Calculated properties

C5Si3 (#6) by vdW-DF2 (remark: doubtful: it includes the strain energy of another functional's geometry) → formation energy 0.14 eV per atom
ordered SnS0.2Te0.8 (#12) by DFT (PBEsol) → volume 29.4 Å³ per atom
Ba2Au (P-3m1) by DFT (r2SCAN) → lattice constant a 4.767 Å, lattice constant c 7.694 Å, density 5.172 g/cm³, mean distance to the nearest neighbour 3.270 Å
CoNiAl2 (#8), in the unit cell of PtNiAl2 by optB88-vdW → density of states within about 0.2 eV of the Fermi level 0.817 states/eV per atom, mean Fermi velocity 2.660 10⁵ m/s, spin polarisation near the Fermi level -28.79 %, largest spin moment on one atom 0.511 μB
LiAg2NbSe4 (#111) by hybrid DFT (HSE06) → lattice constant a 6.189 Å, lattice constant c 6.404 Å, density 4.275 g/cm³, mean distance to the nearest neighbour 2.508 Å, mean distance from Se to its 4 nearest neighbours 2.582 Å
L12 MnNi3 (Pm-3m) by DFT (PBEsol) → density of states within about 0.2 eV of the Fermi level 1.137 states/eV per atom, mean Fermi velocity 2.387 10⁵ m/s, spin polarisation near the Fermi level 14.25 %, largest spin moment on one atom 3.050 μB; vs measured: ordered moment = 3.15 μB (for Mn, atomically ordered alloy, approximate value)
CdAlInS4 (I-4) by DFT (PBEsol) → mean electronic relative permittivity 5.946, long-wavelength refractive index (mean over directions) 2.438
ZnAl2SnO6 (#164), biaxial ε_∥ = +2.4%, (0001) plane by HSE06+D3(BJ) → computed band gap 0.36 eV
RbCu3SSe (#156) by PET-OMAD-S (machine-learned potential) (remark: without LO-TO splitting) → highest zone-center phonon 410 cm⁻¹
Rb2K2Sr3CaSb4 (#42) by DFT (PBEsol) → longitudinal speed of sound in a polycrystal 2.758 km/s, transverse speed of sound in a polycrystal 1.466 km/s, elastic Debye temperature 139.7 K
Nb2VAu (P4/mmm) by DFT (PBEsol) → lowest optical phonon at the zone centre (negative if imaginary) 122.7 cm⁻¹
Sc2ZnGeN4 (#82), biaxial ε_∥ = +2.4%, (110) plane by DFT (PBEsol) → lowest optical phonon at the zone centre (negative if imaginary) 165.1 cm⁻¹, mean electronic relative permittivity 6.723, long-wavelength refractive index (mean over directions) 2.593